DFT results

compound & space group & functional & result \\
\hline
WMo3ReS10 & Cm, monoclinic & r2SCAN+D3(BJ)-ATM & volume 18.2 Å³/atom \\
BaGa$_4$Pd$_2$Rh & R$\bar{3}$m & r²SCAN & lattice constant a 4.263 Å; lattice constant c 29.48 Å; density 7.859 g/cm³; mean distance to the nearest neighbour 2.699 Å; shortest distance between two atoms 2.597 Å \\